AbA/CaC/AbA/BaB-stacked 4-layer MoS2, sites lettered from the bottom, anions in capitals; LDA (remark: not checked against measurements; the LDA lacks long-range dispersion); per-interface interlayer cohesive energy 12.72 meV Å⁻²